We ran r²SCAN + T-matrix and Boltzmann transport on Pb on In's site in bixbyite In2O3 [Ia-3] (C2-symmetric In site, charge +1, no free-carrier scattering, 1e20 defects/cm³) (remark: this method missed its lab check on dopants that give free carriers; the defect's scattering is probably a little low) and found that its mean phonon-defect scattering rate (0.5 THz) is 0.013 ns⁻¹, its mean phonon-defect scattering rate (1 THz) is 0.22 ns⁻¹, its mean phonon-defect scattering rate (1.5 THz) is 1.4 ns⁻¹, its mean phonon-defect scattering rate (2 THz) is 6.8 ns⁻¹, its mean phonon-defect scattering rate (3 THz) is 35 ns⁻¹ and its mean phonon-defect scattering rate (4 THz) is 32 ns⁻¹. When a gain peak (mostly the O-C stretch of CH3 bonded to O) in the infrared difference spectrum (after less before, reacting groups only, field normal to the surface, 20 cm-1 line width) of the step Si-H* + Hf(MeCp)2Me(OMe) → Si-Hf(MeCp)2(OMe)* + CH4 on Si(100)-(2×1) with the dangling bond of each dimer atom saturated by H (in-plane cell area of 1.2 nm²) is calculated with r²SCAN+rVV10 (remark: the product may have lower forms), the harmonic wavenumber is 1169 cm-1.